an isolated Mo adatom on Co(0001) with 25% Pd in the top layer was studied in RPBE (remark: functionals disagree on its spin; the added element's arrangement is assumed), where its shortest distance to an Co atom at the most stable adsorption site equals 2.25 angstrom, its adatom height at the lowest-energy site, relative to the outermost atom of the clean surface equals 1.33 angstrom, its Bader partial charge at the energetically preferred site equals 0.42 e and its absolute Hirshfeld spin moment of the adatom at its most stable site equals 1.15 μ_B.